Simulation summary

formula & system & theory & remark & I$_{IR}$ per cell (E ⊥ surface) [km/mol] \\
\hline
(101) surface of α-cristobalite SiO$_{2}$ with 4.9 Q³ silanols/nm² & band of the antisymmetric N-C stretch of CH3 bonded to N (mixed with the rock of CH3 bonded to N; the lower in wavenumber of 2 such; one mode per cell) at the reacting site after the step O-Mo(NMe2)3* → O-MoH(NMe2)2* + MeN=CH2 (earlier: Mo(NMe2)4 binds at O-H and loses NMe2 as HNMe2), 1.6 nm² supercell & rev-vdW-DF2 & not checked against measurements; the product may have lower forms & 0.1 \\